Calculations on CdPbPAs (R3m) with GGA-PBEsol yield an average volume per atom of 27.9 Å³ per atom.